amorphous Al2O3 with 7.2 OH per nm², C atom (bonded to H and 2 C, and to Al of the surface) of adsorbed MgCp2 (with a ligand detached from its metal), coverage 0.90 per nm² | r²SCAN on r²SCAN+rVV10 geometries (remark: one small patch, and a learned potential made the glass; the surface is metastable, as it has a lower form; partly dissociated, with a bond stretched by over 18%; a bond of the surface opens) | ground-state QTAIM charge of C -0.52 e | QTAIM charge of C in the presence of the core hole, including the hole's charge -1.38 e | Bader electrons gained by the adsorbate upon core-hole creation (overestimates the charge transfer) 0.15